Au₃NbSe₃Te (R3m)
functional: DFT-PBEsol
Debye temperature ΘD from the average sound velocity: 168.3 K

Cs3RbAu4 (Pm-3m)
functional: r²SCAN-L
formation energy per atom: -0.38 eV/atom

O (Cmcm)
functional: vdW-DF-cx
softest optical mode frequency at q = 0 (negative if unstable): 95.79 cm-1

LiMn₃S₄F₂ (P3̄m1)
functional: DFT (r2SCAN)
magnetic moment per atom: 1.20 μB per atom